First-principles data

## nickel germanide Ni8Ge (I4/mmm, tetragonal)
DFT-PBEsol results
room-temperature resistivity: 5.0 μΩ cm

## C14 zirconium dialuminide
DFT-r2SCAN results
room-temperature resistivity: 35.0 μΩ cm

## TaGe (P213)
PBEsol + SOC results
room-temperature resistivity: 22.0 μΩ cm

## Nb4Co4Si7 (I4/mmm)
DFT-r2SCAN results
room-temperature resistivity: 65.0 μΩ cm